[HSE06] orthorhombic Bi2In3ScO4 (Amm2): N(E) within ~0.4 eV of E_F = 0.202 states/eV per atom
[LAK] tetragonal ZnMgAu2 (P4/mmm) (remark: doubtful: it includes the strain energy of another functional's geometry): formation energy = -0.3 eV atom⁻¹